Simulation summary

formula  space group  case  method  remark  result
Hf2NbAl (010) surface  Cmcm  t_film = 4.9 Å  PBEsol  -  surface energy per unit area 2.18 J/m^2
Cs2CaCd2S4  C2/m  neutral V_Cd, 36 atoms/cell  HSE06  -  calculated largest E_g near the Fermi energy 2.307 eV; calculated energy gap between occupied and unoccupied states 0.000 eV; largest atomic spin magnetic moment 0.752 μB
Ta4Co5  -  slab cut parallel to the (100) plane, approx. thickness: 12 Å, orientation: {110} (parent cubic basis), substitution: Ni for outermost Co  rev-vdW-DF2  -  density of states within about 0.2 eV of the Fermi energy 1.078 states/eV per atom
Sc5GeSe5  C2/m  -  PET-OMAD-S (machine-learned potential)  -  average volume per atom 21.4 Å³ per atom
SnGe2Te3  P3m1  neutral V_Ge (site 2 of 2), 24 atoms per supercell, pure elements as reference  optB88-vdW  doubtful: it includes the strain energy of another functional's geometry  energy of formation 0.40 eV
Mg2ZrO4  C2/m  neutral V_O (next to 2 Mg and 2 Zr), 42 atoms per supercell, pure elements as reference  PBEsol  -  energy of formation 6.33 eV
sodium hexachloropalladate(IV)  -  neutral Na_Pd in a sheet, 36 atoms/cell  HSE06  -  calculated largest E_g near the Fermi energy 1.986 eV; calculated energy gap between occupied and unoccupied states 0.145 eV; net spin magnetic moment per cell 3 μB; largest atomic spin magnetic moment 0.457 μB
strontium zinc oxide (010) surface  Pna21  t_film = 10.8 Å  optPBE-vdW  -  CBM depth below vacuum 2.33 eV
ordered GeHf0.5Ti0.5O3  R3m  -  PBEsol  -  average volume per atom 13.0 Å³ per atom
In3P2As (10-10) surface  P63mc  t_film = 10.9 Å  r2SCAN  -  ionization potential 5.19 eV
Ni2AuGa  Pmma  -  PBEsol  without LO-TO splitting  top zone-centre optical mode 262 cm-1
Ca2Ni3O8  C2/m  (110) surface, 15.0 Å film  HSE06  -  CBM depth below vacuum 4.39 eV